| crystal | space group | method | cell volume per atom [Å3/atom] |
|---|---|---|---|
| hexagonal NaCu5S3 | P6_322 | r2SCAN meta-GGA | 16.1 |
| tetragonal Fe2Co4ZnAl | P4/mmm | r2SCAN meta-GGA | 11.4 |
| triclinic Sc5Te4Se4 | P-1 | r2SCAN meta-GGA | 27.8 |
| orthorhombic BeSi4O9 | Ccc2 | r2SCAN meta-GGA | 12.4 |
| orthorhombic LaBiGa2O6 | Cmc2_1 | r2SCAN meta-GGA | 12.7 |
| orthorhombic SiBAsO6 | P2_12_12_1 | r²SCAN+rVV10 | 11.9 |
| orthorhombic Ta2ReB2 | Pmmn | DFT (PBEsol) | 11.8 |
| tetragonal Mg3Rh2Pt2Hg2H | I4/mmm | DFT (PBEsol) | 14.9 |
| tetragonal Mg8MoCd7AlSn15As32 | P-4 | r²SCAN+rVV10 | 27.3 |
| Ta6PdBi | Cmcm | DFT (PBEsol) | 19.2 |
| monoclinic CsBa3I6 | P2_1/m | r²SCAN+rVV10 | 47.7 |
| LiSn3 | R-3m | r2SCAN meta-GGA | 30.4 |
| LiSr3AlSb2Se2 | R3m | r²SCAN+rVV10 | 28.9 |
| triclinic AgZn2(AsO4)2 | P-1 | r2SCAN meta-GGA | 12.7 |
| RbBaSnNbO6 | F-43m | r2SCAN meta-GGA | 13.7 |
| orthorhombic Ba2MoO5 | Pnma | r²SCAN+U | 15.3 |